Computed values

r2SCAN meta-GGA gives barium selenite in Pnma an electronic permittivity of 3.19, an ionic permittivity of 6.02, a refractive index of 1.79, a birefringence of 0.052, a reflectance below the gap of 0.080 and an electronic polarisability of 8.82 Å³ per formula unit.
r2SCAN and r2SCAN+rVV10 gives barium hexaselenohypodiphosphate in P2$_{1}$/c an electronic permittivity of 5.68, an ionic permittivity of 3.70, a refractive index of 2.38, a birefringence of 0.108, a reflectance below the gap of 0.167 and an electronic polarisability of 41.7 Å³ per formula unit.